Calculated properties

A neutral Ag-site vacancy in Mo5Ag2 [I4/mmm] (Ag-rich limit, 35-atom supercell) was studied in DFT-r2SCAN, where its formation energy equals 0.5 eV.

A neutral S-site vacancy (site 2 of 3) in Zn6S5Se [C222] (24-atom cell, μ_i = μ_i(pure element)) was studied in DFT-PBEsol, where its formation energy equals 3.7 eV.

Within DFT-PBEsol, neutral antisite Sc on the Ga sublattice (4-fold site) in Sr2ScAu4Ga3 [P-4m2] (30-atom cell, μ_i = μ_i(pure element)) is found to have a formation energy of 0.5 eV.

A neutral Zr-on-Ga antisite in Zr4GaSnN2 [P-6m2] (32-atom cell, from the pure elements) was studied in DFT-HSE06 (remark: doubtful: it includes the strain energy of another functional's geometry), where its formation energy equals 1.7 eV.

Within r²SCAN+SOC, a neutral Ga-site vacancy (site 3 of 4) in Ga6PAs5 [R3] (24-atom cell, μ_i = μ_i(pure element)) (remark: doubtful: it includes the strain energy of another functional's geometry) is found to have a formation energy of 3.8 eV.

Within r²SCAN+rVV10, a neutral Au-site vacancy (6-fold site) in SrPdAu4 [P-6m2] (36-atom cell, μ_i = μ_i(pure element)) is found to have a formation energy of 0.8 eV.

A neutral Ga-on-Mn antisite in Mn6FeGaN2 [Fm-3m] (40-atom cell, from the pure elements) was studied in PET-OMat-S (machine-learned potential), where its formation energy equals 1.8 eV.

Within DFT-r2SCAN, a neutral O interstitial in ordered GaP0.8Sb0.2 [I-4] (30-atom cell, μ_i = μ_i(pure element)) is found to have a formation energy of -1.5 eV.